Computed values

According to dielectric-dependent range-separated hybrid r2SCAN, an adatom of Ga on free-standing monolayer 2H-WS2 has a preferred charge state when the Fermi level lies at the middle of the band gap of 1 e, a stable charge state, max. of 1 e and a lowest stable charge state of 0.00 e.
According to HSE, P on S's site in free-standing monolayer MoS2 (2H) under 2% biaxial compression has a preferred charge state when the Fermi level lies at the middle of the band gap of -1 e, a stable charge state, max. of 0.00 e and a lowest stable charge state of -1 e.